Computed values

Within DD-r2SCAN, a Sb atom occupying a N lattice site (SbN) in β-trisilicon tetranitride (lowest formation energy configuration for each q) (remark: not checked against measurements) is found to have a relaxation volume (charge -2, Fermi level at the valence band top) of 14.7 Å³, a relaxation volume (charge -2, Fermi level at the conduction band bottom) of 10.2 Å³, a slope of the formation energy with tensile biaxial strain in the (001) plane (charge -2, Fermi level at the valence band top) of -212 meV/%, a slope of the formation energy with tensile strain under uniaxial stress along [100] (charge -2, Fermi level at the valence band top, minimum over orientations) of -172 meV/% and a slope of the formation energy with tensile strain under uniaxial stress along [100] (charge -2, Fermi level at the valence band top, maximum over orientations) of 80 meV/%.

adsorbed Co(CO)3(NO) on clean TiN(100) (0.86 intact molecules per nm²) was studied in r2SCAN+rVV10 (remark: partly dissociated, with a bond stretched by over 18%), where its shortest bond from adsorbate Co to surface Ti equals 2.92 Å, its shortest bond from adsorbate O to surface Ti equals 1.91 Å, its shortest bond from adsorbate N to surface Ti equals 1.87 Å, its largest change in Co-N bond length on adsorption equals 0.367 Å, its largest change in N-O bond length on adsorption equals 0.203 Å and its largest change in Co-C bond length on adsorption equals -0.064 Å.